Q: What does r²SCAN+rVV10 give for Cs4TeS (P4/mmm)?
A: The volume is 50.5 Å³/atom.